Formula; Space group; System; Theory; Remark; Result
beta-Ga2O3; C2/m; N on O's site next to a vacancy of Ga, on the Ga site with 4 O neighbours at a mean 1.84 Å and the O site with 3 Ga neighbours at a mean 1.87 Å, net spin 1 μB at charge -1 and 0 μB at charge -2, in a metastable form at charge -1; HISS; "one charge is never the lowest (negative U); this method missed its lab check"; "(-/2-) double acceptor level above the valence band 2.97 eV; (-/2-) double acceptor level below the conduction band 2.42 eV"
cubic GaAs; -; palladium replacing gallium (Pd(Ga)), overall spin moment 2 μB when the defect charge is -1, 1 μB when it is -2; r2SCAN; "the spin is unsure; this method missed its lab check"; "(-/2-) double acceptor level above the valence band 0.93 eV; (-/2-) double acceptor level below the conduction band 0.02 eV"
ordered Mg0.25Zn0.75Se; P-43m, no. 215; tin replacing magnesium (Sn(Mg)), chemically ordered alloy; HSE06; the host's gap may be too narrow; "(2+/+) double donor level above the valence band 1.44 eV; (2+/+) double donor level below the conduction band 1.20 eV; (+/0) donor level above the valence band 1.74 eV; (+/0) donor level below the conduction band 0.89 eV"
ZrSiO4; I41/amd; interstitial Co; r2SCAN with HSE06 band edges; "a lower state may be missing; less sure for a partly filled d or f shell; the carriers may be the host's own; a charge may not be stable; the host's gap may be too narrow"; "(-/3-) transition level above the valence band 6.13 eV; (-/3-) transition level below the conduction band 0.32 eV"
ordered AlSb0.5As0.5; P-4m2, no. 115; rhodium replacing aluminum (Rh(Al)), chemically ordered alloy; G0W0 from r2SCAN + r2SCAN+rVV10 relaxation energies; "spin-orbit coupling matters here, and is left out; less sure for a partly filled d or f shell; a charge may not be stable; not converged with the cell's size; not checked against measurements"; (2+/+) double donor level above the valence band -0.03 eV
rhombohedral Bi2Se3; -; molybdenum replacing bismuth (Mo(Bi)); G0W0 from r2SCAN + r2SCAN+rVV10 relaxation energies; "spin-orbit coupling matters here, and is left out; less sure for a partly filled d or f shell; a charge may not be stable; not converged with the cell's size; not checked against measurements"; (3+/2+) triple donor level above the valence band 0.18 eV
Al7BN8; Cm, no. 8; phosphorus replacing nitrogen (P(N)), ordered alloy, 2a site coordinated by 1 B and 3 Al at an average distance of 1.83 Å; HSE06; the host's gap may be too narrow; "(4+/2+) transition level above the valence band 1.08 eV; (4+/2+) transition level below the conduction band 3.97 eV; (2+/0) transition level above the valence band 1.29 eV; (2+/0) transition level below the conduction band 3.75 eV"
MgZn7Se8; F-43m; Ti on Zn's site, an ordered alloy, on the 4b site with 4 Se neighbours at a mean 2.47 Å; G0W0 from r2SCAN + r2SCAN relaxation energies; "less sure for a partly filled d or f shell; the host's gap may be too narrow; not converged with the cell's size; not checked against measurements"; (2+/+) double donor level above the valence band 0.99 eV